r²SCAN run on B20 AlPt (remark: metallic, and in good metals electrons carry most of the heat) finished: carrier thermal conductivity at 300 K according to the Wiedemann–Franz law = 32 W m⁻¹ K⁻¹, B/G = 2.44, v_l = 4.98 km s⁻¹, transverse elastic wave velocity v_t = 2.56 km s⁻¹, mean sound velocity v_m = 2.87 km s⁻¹, characteristic Debye temperature Θ = 351 K, κ_L,min = 0.95 W m⁻¹ K⁻¹
r²SCAN run on LaRhGa5 (space group P4/mmm) (remark: metallic, and in good metals electrons carry most of the heat) finished: carrier thermal conductivity LσT at 300 K calculated with PBEsol = 39 W m⁻¹ K⁻¹, B/G = 1.63, v_l = 4.66 km s⁻¹, transverse elastic wave velocity v_t = 2.71 km s⁻¹, mean sound velocity v_m = 3.01 km s⁻¹, characteristic Debye temperature Θ = 333 K, κ_L,min = 0.78 W m⁻¹ K⁻¹
r²SCAN run on trigonal AlCNbTi (space group P-3m1) (remark: metallic, and in good metals electrons carry most of the heat) finished: carrier thermal conductivity at 300 K according to the Wiedemann–Franz law = 36 W m⁻¹ K⁻¹, B/G = 1.34, v_l = 7.93 km s⁻¹, transverse elastic wave velocity v_t = 4.85 km s⁻¹, mean sound velocity v_m = 5.36 km s⁻¹, characteristic Debye temperature Θ = 658 K, κ_L,min = 1.7 W m⁻¹ K⁻¹
r²SCAN run on hexagonal Ga3Ge2Y3Zn (space group P-62m) (remark: metallic, and in good metals electrons carry most of the heat) finished: carrier thermal conductivity at 300 K according to the Wiedemann–Franz law = 13 W m⁻¹ K⁻¹, B/G = 1.97, v_l = 4.65 km s⁻¹, transverse elastic wave velocity v_t = 2.56 km s⁻¹, mean sound velocity v_m = 2.85 km s⁻¹, characteristic Debye temperature Θ = 312 K, κ_L,min = 0.74 W m⁻¹ K⁻¹
r²SCAN run on orthorhombic C2SiTa4 (space group Cmcm) (remark: metallic, and in good metals electrons carry most of the heat) finished: carrier thermal conductivity at 300 K according to the Wiedemann–Franz law = 13 W m⁻¹ K⁻¹, B/G = 2.10, v_l = 5.62 km s⁻¹, transverse elastic wave velocity v_t = 3.03 km s⁻¹, mean sound velocity v_m = 3.38 km s⁻¹, characteristic Debye temperature Θ = 424 K, κ_L,min = 1.2 W m⁻¹ K⁻¹
r²SCAN run on orthorhombic AlPd2Sr2 (space group Fdd2) (remark: metallic, and in good metals electrons carry most of the heat) finished: carrier thermal conductivity at 300 K according to the Wiedemann–Franz law = 9.6 W m⁻¹ K⁻¹, B/G = 2.23, v_l = 3.93 km s⁻¹, transverse elastic wave velocity v_t = 2.08 km s⁻¹, mean sound velocity v_m = 2.33 km s⁻¹, characteristic Debye temperature Θ = 238 K, κ_L,min = 0.53 W m⁻¹ K⁻¹
r²SCAN run on SmZn5 (space group P6/mmm) (remark: metallic, and in good metals electrons carry most of the heat) finished: carrier thermal conductivity at 300 K according to the Wiedemann–Franz law = 32 W m⁻¹ K⁻¹, B/G = 1.77, v_l = 4.49 km s⁻¹, transverse elastic wave velocity v_t = 2.55 km s⁻¹, mean sound velocity v_m = 2.83 km s⁻¹, characteristic Debye temperature Θ = 329 K, κ_L,min = 0.81 W m⁻¹ K⁻¹
r²SCAN run on monoclinic C4HfNbTa2 (space group P2/m) (remark: metallic, and in good metals electrons carry most of the heat) finished: carrier thermal conductivity at 300 K according to the Wiedemann–Franz law = 29 W m⁻¹ K⁻¹, B/G = 1.39, v_l = 6.99 km s⁻¹, transverse elastic wave velocity v_t = 4.23 km s⁻¹, mean sound velocity v_m = 4.68 km s⁻¹, characteristic Debye temperature Θ = 618 K, κ_L,min = 1.7 W m⁻¹ K⁻¹
r²SCAN run on cubic AlCuRhTi (space group F-43m) (remark: metallic, and in good metals electrons carry most of the heat) finished: carrier thermal conductivity at 300 K according to the Wiedemann–Franz law = 15 W m⁻¹ K⁻¹, B/G = 2.94, v_l = 5.99 km s⁻¹, transverse elastic wave velocity v_t = 2.89 km s⁻¹, mean sound velocity v_m = 3.25 km s⁻¹, characteristic Debye temperature Θ = 404 K, κ_L,min = 1.1 W m⁻¹ K⁻¹
r²SCAN run on hexagonal GaNbTi (space group P63/mmc) (remark: metallic, and in good metals electrons carry most of the heat) finished: carrier thermal conductivity at 300 K according to the Wiedemann–Franz law = 27 W m⁻¹ K⁻¹, B/G = 1.77, v_l = 6.14 km s⁻¹, transverse elastic wave velocity v_t = 3.49 km s⁻¹, mean sound velocity v_m = 3.87 km s⁻¹, characteristic Debye temperature Θ = 455 K, κ_L,min = 1.1 W m⁻¹ K⁻¹
r²SCAN run on InZr4N2S (space group P-6m2) (remark: metallic, and in good metals electrons carry most of the heat) finished: carrier thermal conductivity at 300 K according to the Wiedemann–Franz law = 22 W m⁻¹ K⁻¹, B/G = 1.82, v_l = 6.26 km s⁻¹, transverse elastic wave velocity v_t = 3.53 km s⁻¹, mean sound velocity v_m = 3.92 km s⁻¹, characteristic Debye temperature Θ = 461 K, κ_L,min = 1.2 W m⁻¹ K⁻¹
r²SCAN run on MoSi2-type CuHf2 (remark: metallic, and in good metals electrons carry most of the heat) finished: carrier thermal conductivity at 300 K according to the Wiedemann–Franz law = 24 W m⁻¹ K⁻¹, B/G = 2.09, v_l = 4.06 km s⁻¹, transverse elastic wave velocity v_t = 2.19 km s⁻¹, mean sound velocity v_m = 2.45 km s⁻¹, characteristic Debye temperature Θ = 276 K, κ_L,min = 0.67 W m⁻¹ K⁻¹